Compound, Symmetry, Method, Heat of formation [eV per atom]
monoclinic As₄SeS, Pc, vdW-DF-cx, 0.04